formula	symmetry	method	result
BiAsTeSe2	R3m	r2SCAN+rVV10	second-order elastic constant C11 94.4 GPa; second-order elastic constant C12 23.5 GPa; second-order elastic constant C13 19.9 GPa; second-order elastic constant C33 35.6 GPa; second-order elastic constant C44 18.9 GPa; second-order elastic constant C14 -10.0 GPa
cubic Ga16Os7Zr6	Fm-3m	r2SCAN meta-GGA	second-order elastic constant C11 209 GPa; second-order elastic constant C12 145 GPa; second-order elastic constant C44 97.6 GPa